DFT results

| crystal | symmetry | functional | calculated smallest direct gap [eV] |
|---|---|---|---|
| ordered Hf0.125Ti0.875O2 | #1 | GFN1-xTB (tight binding) | 2.046 |